| Crystal | Space group | Functional | Remark | Computed bandgap energy [eV] | observed |
|---|---|---|---|---|---|
| chromium(II) fluoride (CrF2) | P21/c | MS2 | - | 2.04 | - |
| Sm2Mn3Sb4S12 | C2/m | B3LYP | 4f levels left out | 2.55 | optical gap = 1.5 eV |